With HISS, we obtain for AgTeF6 (Fm-3m) (+2.4% biaxial strain in the (111) plane, other dimensions held) (remark: without LO-TO splitting) a maximum zone-center phonon frequency (no LO-TO splitting) of 533 1/cm.
Calculations on LiAg2SbS4 (I-4) (under uniaxial strain of -0.5% in the [110] direction) with PBEsol (remark: without LO-TO splitting) yield a maximum zone-center phonon frequency (no LO-TO splitting) of 368 1/cm.
Calculations on LaAuSe2 (Pnnm) (-4.5% (010) biaxial strain, out-of-plane dimension fixed) with r2SCAN (remark: without LO-TO splitting) yield a maximum zone-center phonon frequency (no LO-TO splitting) of 231 1/cm.
With PET-OMAD-S (machine-learned potential), we obtain for YPd2Al (P63/mmc) (remark: without LO-TO splitting) a maximum zone-center phonon frequency (no LO-TO splitting) of 289 1/cm.
Calculations on YCd2AsO6 (R3) with PBEsol (remark: without LO-TO splitting) yield a maximum zone-center phonon frequency (no LO-TO splitting) of 716 1/cm.
With PBEsol, we obtain for Hf2RuPd (P4/mmm) (remark: without LO-TO splitting) a maximum zone-center phonon frequency (no LO-TO splitting) of 177 1/cm.
With PET-OMat-S (machine-learned potential), we obtain for ordered Zr1.5Hf0.5Cu (P4/mmm) (remark: without LO-TO splitting) a maximum zone-center phonon frequency (no LO-TO splitting) of 177 1/cm.
With r2SCAN, we obtain for Pt2CoAl3 (P4/mmm) (+1.5% uniaxial strain along [110], other dimensions held) (remark: without LO-TO splitting) a maximum zone-center phonon frequency (no LO-TO splitting) of 348 1/cm.
Calculations on MgZn3Hg2S5Se (Cm) with HSE06 (remark: without LO-TO splitting) yield a maximum zone-center phonon frequency (no LO-TO splitting) of 352 1/cm.
Calculations on ordered Mg0.2Cd0.4Zn0.4S (Imm2) (ε_biax = +1% in the (001) plane) with r2SCAN (remark: without LO-TO splitting) yield a maximum zone-center phonon frequency (no LO-TO splitting) of 382 1/cm.
Calculations on Y2ZnIn (P4/mmm) (uniaxially strained by +2.4% along [001], zero transverse strain) with r2SCAN (remark: without LO-TO splitting) yield a maximum zone-center phonon frequency (no LO-TO splitting) of 146 1/cm.
With MACE-MPA-0 (machine-learned potential), we obtain for PdAl2 (Fm-3m) (remark: without LO-TO splitting) a maximum zone-center phonon frequency (no LO-TO splitting) of 277 1/cm.
With CAM-B3LYP, we obtain for ScGe2NbO8 (I-4) (remark: without LO-TO splitting) a maximum zone-center phonon frequency (no LO-TO splitting) of 839 1/cm.
Calculations on Sr4Ti3O10 (I4/mmm) (-1.6% biaxial strain in the (110) plane) with PBEsol (remark: without LO-TO splitting) yield a maximum zone-center phonon frequency (no LO-TO splitting) of 776 1/cm.
Calculations on NaAlS2 (C2/c) (on the lattice of InAlS2) with HSE06 (remark: without LO-TO splitting) yield a maximum zone-center phonon frequency (no LO-TO splitting) of 517 1/cm.
Calculations on ordered Zr1.5Ti0.5VC3 (P3m1) with PET-OMAD-S (machine-learned potential) (remark: without LO-TO splitting) yield a maximum zone-center phonon frequency (no LO-TO splitting) of 712 1/cm.